Computed values

formula & symmetry & method & volume [Å³ per atom] \\
\hline
RaPtI$_6$ (radium platinum iodide) & No. 84 & r2SCAN+rVV10 & 41.1 \\